According to r2SCAN ΔSCF, a random atom in amorphous oxide with a metal composition of In:Ga:Zn = 5:1:3 (non-defective) (remark: not checked against measurements; a learned potential made the glass) has a mean shift in Zn 2p core-electron binding energy (ΔCEBE) across 8 sites, measured from the zinc average in the defect-free film of -0.07 eV, a minimum ΔEB(Zn 2p) over 8 sites, referenced to the mean for Zn in the defect-free film of -0.39 eV, a maximum ΔEB(Zn 2p) over 8 sites, referenced to the mean for Zn in the defect-free film of 0.57 eV and a 1σ spread of the Zn 2p core-level binding-energy shift over 8 sites of 0.30 eV. At the HSE06 on r2SCAN geometries level, an H atom (of a hydroxyl; nearest O at 0.987 and 1.78 Å; its O has Zn at 1.97 Å (which has 4 O), In at 2.23 Å (6 O), In at 2.30 Å (5 O)) at interstitial H (charge -1; as a hydroxyl; nearest metals Zn at 2.5 Å, Ga at 2.8 Å, In at 2.8 Å, In at 3.0 Å and In at 3.0 Å) in amorphous In-Ga-Zn oxide (In:Ga:Zn = 2:1:1) (remark: such values missed their lab check, which had only other elements; a learned potential made the glass; it may ionize in a larger cell; metals trap two of the electrons, and in HSE06 such forms are almost never as stable as charge +1) shows a ²H C_Q of 0.229 MHz and an electric-field-gradient (EFG) asymmetry η of 0.01. At the ωB97M-V//r2SCAN+rVV10 level, Hf(NEt2)4 adsorbed on amorphous Al2O3 with 7.2 OH per nm² (coverage 0.45 per nm², reacted: HfC16H41N4 (with H from the surface, on O)) (remark: not checked against measurements; one small patch, and a learned potential made the glass; the surface is metastable, as it has a lower form; other products may be lower) shows an energy of reactive adsorption from the gas phase, negative for exothermic adsorption of -2.61 eV. According to optB88-vdW//rev-vdW-DF2, the reaction Al(C2H5)(Cp)* → Al(C2H5)* + (Cp)* on Al/Co-terminated CoAl(110) (remark: this method puts whole depositions too far uphill) has an energy of reaction with all species adsorbed separately of 0.15 eV. At the r2SCAN level, the (211) surface plane of niobium monocarbide (NbC) (space group Fm-3m) (15.6 Å slab, relaxed in the 1×1 cell, a cut that shares one atomic plane's atoms between the two sides, with C outermost on one side and Nb on the other, on the side cut with Nb outermost, for the Nb atom 0.85 Å below the outermost atom) (remark: may depend on the slab's thickness; r2SCAN probably overstates the clean faces' magnetism) shows an outward relaxation relative to the bulk-terminated position of -0.14 Å, a displacement parallel to the surface from the ideal bulk site of 0.02 Å, a q_Bader of 1.03 e and a shortest Nb-C interatomic distance of 2.096 Å. At the ωB97M-V/SMD//B3LYP-D4 level, the first transition state in the aqueous cleavage of the Si-Si bond of SiH2(SiH3)-SiH3 (a cluster model of silicon) by NH3 (3 further explicit waters, etchant at 1 mol/L, direct path with no adduct; at this point: Si-N forms and Si-Si breaks) shows a Si-Si WBO (bond to leaving group) of 0.23, an IAO net charge q(Si) of the central atom of 0.66 e, a net atomic charge of the leaving Si from IAO population analysis of -0.21 e and a forming-bond Si–N Wiberg index of 0.64. At the HISS level, Mo(Ge) in germanium (Ge) (total magnetic moment 2 μB for q = 0 and 1 μB for q = -1) (remark: the spin is unsure; such values missed their lab check) shows a luminescence band width at 0 K for capture of a hole by the defect with charge -1 of 0.09 eV. According to r2SCAN, an O atom (bonded to 1 Ga and 3 Zn; 3.52 Å from the defect) at interstitial H (charge -1; as H on metal; nearest metals Zn at 1.7 Å, In at 1.9 Å, Zn at 2.4 Å, In at 3.1 Å and Ga at 3.5 Å) in amorphous InGaZnO4 (remark: such values missed their lab check; a learned potential made the glass; usually not the lowest form at this charge) has a C_Q(¹⁷O) of 2.06 MHz and an electric-field-gradient (EFG) asymmetry η of 0.71.